First-principles data

Task: estimate the LDA result for a (001)-oriented surface of TaMoSi (tantalum molybdenum silicide) (Pnma) (film thickness 8.0 Å).
Answer: work function 4.78 eV

Q: What does r2SCAN give for a (10-10)-oriented slab of Y3Sb2Te (approximately 11 Å thick, {211} in cubic notation, with scandium replacing the outermost yttrium)?
A: The theoretical VBM–CBM gap is 0.00 eV.

Task: estimate the PBEsol+DMFT result for a Mo dopant on a Cd site (Mo_Cd) in chalcopyrite SnCdAs2 (I-42d) (1 out of 8).
Answer: largest persistent d-electron local moment in the paramagnet 0.605 μ_B and largest instantaneous d-shell magnetic moment 1.805 μ_B

Q: What does HISS give for a (001)-oriented surface of CoAsTe (P2_13) (film thickness 8.9 Å)?
A: The theoretical VBM–CBM gap is 1.22 eV.

Task: estimate the HSE12s result for a (10-10)-oriented surface of Ru3Sc3BP2 (P-62m) (film thickness 22.6 Å).
Answer: theoretical VBM–CBM gap 0.00 eV

Q: What does PBEsol give for a neutral Fe-site vacancy (V_Fe) in BaLa2FeS5 (barium lanthanum iron sulfide) (I4/mcm) (36-atom simulation cell) (remark: doubtful: it relaxed to a cell whose proportions differ from the given one's by over 8%)?
A: The net magnetic moment of the simulation cell (spin only) is 14 μ_B and the largest single-site spin moment (m_max) is 3.253 μ_B.

Task: estimate the PET-OMat-S (machine-learned potential) result for TiNi2Cu intermetallic (Pmmn).
Answer: V/N 12.1 A^3/atom

Task: estimate the r2SCAN result for BiPt2SbAs2 (P2_1) (remark: doubtful).
Answer: refractive index at 589 nm 4.986

Q: What does HSE06 give for the (11-20) surface of NaIBr2 (P63/mmc) (11.5 Å film)?
A: The theoretical minimum direct energy gap is 2.504 eV.

Q: What does HSE06 give for the (10-10) surface of Mg3TiRh4 (R-3m) (5.0 Å film)?
A: The mean density of states in a window of roughly ±0.2 eV centred on E_F is 0.376 states/eV per atom.

Task: estimate the WC result for a Sc dopant on a Ti site (Sc_Ti) in TiRuAl2 intermetallic (F-43m) (1 out of 16) (remark: doubtful: it includes the strain energy of another functional's geometry).
Answer: substitutional energy 0.39 eV

Q: What does r²SCAN+D3(BJ) give for VMo3Te2Se6 (Pm)?
A: The mean interatomic distance between tellurium and its 3 nearest neighbouring atoms is 2.704 Å.

Q: What does r²SCAN+D4 give for a neutral N-site vacancy (V_N) (site 4 of 4) in InAl2N3 (indium aluminum nitride) (R3) (24-atom simulation cell) (remark: doubtful: the moment doesn't fit the electron count, so bands are partly filled on this k-mesh)?
A: The net magnetic moment of the simulation cell (spin only) is 0.886 μ_B and the largest single-site spin moment (m_max) is 0.063 μ_B.

Q: What does optPBE-vdW give for a neutral In-site vacancy (V_In) (site 1 of 2) in In2NAs (Pmc2_1) (32-atom simulation cell)?
A: The mean density of states in a window of roughly ±0.4 eV centred on E_F is 0.309 states/eV per atom.

Q: What does r²SCAN+rVV10 give for a neutral Mo-on-S antisite (site 4 of 8) in ZrNb2MoS8 (P3m1) (36-atom cell) (remark: doubtful: a label or description may not fit the structure that was computed)?
A: The average nearest-neighbor outward relaxation at the defect site is -0.067 Å and the largest displacement magnitude among host-lattice atoms is 0.248 Å.

Task: estimate the PET-MAD-S 1.6+D3(BJ) (machine-learned potential) result for As substituting for S (site 3 of 3) in Hg6S5Te (C2) (1 in 15).
Answer: substitutional energy 1.33 eV

Task: estimate the HSE06 result for neutral interstitial H (H_i) in AgRbSiF6 (P312) (27-atom supercell, elemental reference states) (remark: doubtful: it includes the strain energy of another functional's geometry).
Answer: defect formation energy 1.30 eV

Q: What does HSEsol give for SrBiAs (strontium bismuth arsenide) (Cmcm) (remark: doubtful)?
A: The mean density of states in a window of roughly ±0.4 eV centred on E_F is 0.296 states/eV per atom.

Task: estimate the HSE06 result for KGaSe2 (potassium gallium selenide) (C2/c).
Answer: unit-cell edge length a 8.595 Å, cell parameter along the b axis 10.82 Å and c 6.316 Å

Task: estimate the PBEsol result for a (0001)-oriented surface of Pd3Ni intermetallic (P6_3/mmc) (film thickness 6.6 Å).
Answer: work function 5.31 eV

Task: estimate the r2SCAN result for a (110)-oriented surface of Zr2FeIn intermetallic (P4/mmm) (film thickness 4.4 Å) (remark: doubtful).
Answer: mean density of states in a window of roughly ±0.2 eV centred on E_F 0.748 states/eV per atom and largest single-site spin moment (m_max) 2.338 μ_B

Task: estimate the r2SCAN result for a neutral Te vacancy in BaLaTe2 (P63/mmc) (32-atom cell, from the pure elements).
Answer: defect formation energy 4.62 eV

Task: estimate the AM05 result for MgSiO3 post-perovskite.
Answer: theoretical maximum gap around the Fermi energy 5.017 eV and theoretical energy gap between occupied and unoccupied states 5.017 eV
Experimentally, MgSiO3 (enstatite, Pbca) has a band gap of 8.8 eV (300 K, normal-incidence specular reflectance).

Q: What does PBEsol give for a (10-10)-oriented surface of Ni3Cu5In4 intermetallic (P-3m1) (film thickness 3.7 Å)?
A: The specific surface energy is 1.35 J m⁻².

Q: What does optPBE-vdW give for a neutral Ir vacancy in CaYIr2Ga (C2) (35-atom cell)?
A: The mean density of states in a window of roughly ±0.4 eV centred on E_F is 0.521 states/eV per atom.

Task: estimate the BEEF-vdW result for BaPt3 (C2/m).
Answer: mean density of states in a window of roughly ±0.4 eV centred on E_F 0.576 states/eV per atom

Q: What does PBEsol give for the (001) surface of CuWO4 (P21/c) (10.5 Å film) (remark: not the ground state)?
A: The IP is 6.62 eV.

Q: What does PBEsol give for MoCo5Pt6 (Immm) (remark: without LO-TO splitting)?
A: The top zone-centre optical mode is 251 cm⁻¹.

Task: estimate the HSE06 result for ordered Cs0.5K0.5O (C2/c).
Answer: theoretical maximum gap around the Fermi energy 3.375 eV and theoretical energy gap between occupied and unoccupied states 3.375 eV

Q: What does TASK give for the (11-20) surface of TaAlN2 (P3m1) (4.7 Å film)?
A: The IP is 2.56 eV.

Task: estimate the HSE06 result for a Bi dopant on a Ge site (Bi_Ge) in GeSe2 (I-42d) (1 out of 16).
Answer: substitutional energy 1.34 eV

Task: estimate the LDA result for MgMnTeSe (Pmm2).
Answer: V/N 27.3 A^3/atom